Q: What does HSE06 give for Al substituting for the C atom at a dangling-bond site (three Si back bonds) near the interface between SiO₂ and the polar faces of 4H-SiC (in the 4H-SiC, 0.9 Å away from interface 2 with SiO₂, C face (0001̄)) (remark: one site in one model; its depth differs with its charge)?
A: The net spin moment (charge state +1) is 1 μB, the length of the Al atom's shortest bond, to O (charge state +1) is 2.048 Å, the intrinsic atomic orbital (IAO) charge of the Al atom (charge state +1) is 0.49 e and the largest Hirshfeld spin of one atom, on Si (charge state +1) is 0.35 μB.